* UVB4 (Pbam, no. 55): r2SCAN meta-GGA mean Bader charge (U) 1.62 e, mean Bader charge (V) 1.09 e, mean Bader charge (B) -0.68 e
* SrCuMnSe3 (Cmcm, no. 63): r2SCAN meta-GGA mean Bader charge (Sr) 1.51 e, mean Bader charge (Cu) 0.38 e, mean Bader charge (Mn) 1.21 e, mean Bader charge (Se) -1.03 e
* BaLa2H8 (Immm, no. 71): r2SCAN meta-GGA mean Bader charge (Ba) 1.41 e, mean Bader charge (La) 1.88 e, mean Bader charge (H) -0.64 e
* Mg8NiIn2 (Immm, no. 71): r2SCAN meta-GGA mean Bader charge (Mg) 1.38 e, mean Bader charge (Ni) -4.84 e, mean Bader charge (In) -3.10 e
* Pb8Y6OF32 (R-3, no. 148): r2SCAN meta-GGA mean Bader charge (Pb) 1.61 e, mean Bader charge (Y) 2.41 e, mean Bader charge (O) -1.25 e, mean Bader charge (F) -0.81 e
* FeGeOS (P212121): r2SCAN meta-GGA mean Bader charge (Fe) 1.08 e, mean Bader charge (Ge) 1.21 e, mean Bader charge (O) -1.30 e, mean Bader charge (S) -1.00 e
* BaYAgSeS2 (Cmcm, no. 63): r2SCAN+rVV10 mean Bader charge (Ag) 0.16 e, mean Bader charge (Ba) 1.48 e, mean Bader charge (Y) 2.00 e, mean Bader charge (Se) -1.12 e, mean Bader charge (S) -1.26 e
* Ca2Cu3Si (P6_3/mmc, no. 194): r2SCAN meta-GGA mean Bader charge (Ca) 1.29 e, mean Bader charge (Cu) -0.57 e, mean Bader charge (Si) -0.88 e